sapphire (Al2O3), Ag_i defect, in its lowest form at each charge | HSE06 (remark: the same atoms are lower as another defect; the supercell may bias an open shell's anisotropy; not checked against measurements) | minimum principal component of the elastic dipole tensor, charge state +3, Fermi level at the valence band maximum (positive for expansion): 19.9 eV | intermediate principal value of the force dipole tensor (elastic dipole, positive for dilation of the crystal) in the +3 charge state, E_F at the valence band top: 19.9 eV | largest principal elastic dipole component, q = +3, Fermi level referenced to and set at the VBM (positive sign for lattice dilation): 58.0 eV